First-principles data

Task: estimate the HSE06 result for ordered HgTe0.25S0.75 in P-43m (remark: doubtful: it includes the strain energy of another functional's geometry).
Answer: formation energy referenced to the F-43m phases of HgTe and HgS 29.05 meV/atom

Q: What does SOGGA give for BaSr2InO in P4/mmm (remark: without LO-TO splitting)?
A: The highest phonon wavenumber at q = 0 (without LO–TO splitting) is 211 1/cm.